Calculated properties

[r2SCAN] Cs2NiO3 in C2/c: largest atomic moment = 1.86 μB, magnetisation = 0.00 T, lead of parallel spins over the best other order = -4 meV per magnetic atom
[r2SCAN+U] CrFe2O4 in Imma: largest atomic moment = 3.72 μB, magnetisation = 0.31 T, lead of parallel spins over the best other order = -142 meV per magnetic atom; vs measured: CrFe2O4 (spinel, Fd-3m): saturation moment per atom 0.343 μB
[r2SCAN+rVV10] CaCrP in P4/nmm: largest atomic moment = 3.37 μB, magnetisation = 0.00 T, size of the spin polarisation at Fermi level = 0.0 %, lead of parallel spins over the best other order = -552 meV per magnetic atom
[HSE06+D3] CdCl4I2Tc in P-1: largest atomic moment = 2.02 μB, magnetisation = 0.00 T
[PBE] B6GdTaW in P6mm: largest atomic moment = 6.83 μB, magnetisation = 0.89 T, size of the spin polarisation at Fermi level = 17 %, lead of parallel spins over the best other order = 0.0 meV per magnetic atom
[r2SCAN] Se5UY in P4_2mc: largest atomic moment = 1.92 μB, magnetisation = 0.13 T, size of the spin polarisation at Fermi level = 47 %, lead of parallel spins over the best other order = 58 meV per magnetic atom
[r2SCAN] Co8H in P-3m1: largest atomic moment = 1.98 μB, magnetisation = 1.87 T, size of the spin polarisation at Fermi level = 66 %, lead of parallel spins over the best other order = 140.3 meV per magnetic atom
[r2SCAN+rVV10] CsCuO2 in Fd-3m: largest atomic moment = 0.07 μB, magnetisation = 0.02 T, size of the spin polarisation at Fermi level = 48 %
[r2SCAN+U] Mn2UO6 in C2/m: largest atomic moment = 3.28 μB, magnetisation = 0.00 T, lead of parallel spins over the best other order = -13 meV per magnetic atom
[r2SCAN] Ir2La2O12Rb3 in P-4m2: largest atomic moment = 0.50 μB, magnetisation = 0.00 T, size of the spin polarisation at Fermi level = 0.0 %, lead of parallel spins over the best other order = -3 meV per magnetic atom
[r2SCAN] Mn4NaO8 in C2/m (remark: the magnetic order is undecided): largest atomic moment = 3.19 μB, magnetisation = 0.36 T, lead of parallel spins over the best other order = -36.2 meV per magnetic atom
[PBE] CoIr4Ta in Amm2: largest atomic moment = 0.96 μB, magnetisation = 0.16 T, size of the spin polarisation at Fermi level = 12 %, lead of parallel spins over the best other order = 3 meV per magnetic atom
[r2SCAN] LiMgMnTe3 in Cm: largest atomic moment = 4.10 μB, magnetisation = 0.25 T, size of the spin polarisation at Fermi level = 100 %, lead of parallel spins over the best other order = 38.7 meV per magnetic atom
[r2SCANh] AgF2 in Cmce: largest atomic moment = 0.57 μB, magnetisation = 0.00 T, lead of parallel spins over the best other order = -48 meV per magnetic atom; vs measured: AgF2 (orthorhombic, Pbca): ordered moment 0.66 μB (for Ag, 4.2 K)
[r2SCAN+U+rVV10] Be2CoBO3F3 in Cm: largest atomic moment = 2.59 μB, magnetisation = 0.00 T, lead of parallel spins over the best other order = -2 meV per magnetic atom
[r2SCAN] F6FeZr in C2/m: largest atomic moment = 3.45 μB, magnetisation = 0.00 T, lead of parallel spins over the best other order = -2 meV per magnetic atom
[r2SCAN] MnMoN2 in Pbcm: largest atomic moment = 3.80 μB, magnetisation = 0.00 T, lead of parallel spins over the best other order = -303 meV per magnetic atom
[r2SCAN+U] CrTcO4 in P21/c: largest atomic moment = 2.33 μB, magnetisation = 0.00 T, lead of parallel spins over the best other order = -19 meV per magnetic atom
[r2SCAN+U] Co2F6Li in P1: largest atomic moment = 3.10 μB, magnetisation = 0.11 T, lead of parallel spins over the best other order = -64 meV per magnetic atom
[r2SCAN] CoCrLa2O6 in R-3: largest atomic moment = 2.34 μB, magnetisation = 0.31 T, lead of parallel spins over the best other order = 25 meV per magnetic atom
[r2SCAN+U] Pb4Mn3AlO4(BO3)4 in P-1: largest atomic moment = 3.32 μB, magnetisation = 0.40 T, lead of parallel spins over the best other order = 3 meV per magnetic atom
[r2SCAN+U] FeMnO6Y2 in P2_1/c: largest atomic moment = 3.94 μB, lead of parallel spins over the best other order = -73 meV per magnetic atom
[r2SCAN+U] Ca3Co5O10 in Cm: largest atomic moment = 0.87 μB, magnetisation = 0.06 T, lead of parallel spins over the best other order = 2 meV per magnetic atom
[r2SCAN] Mn5FeIr4 in I41md: largest atomic moment = 3.58 μB, lead of parallel spins over the best other order = -353.2 meV per magnetic atom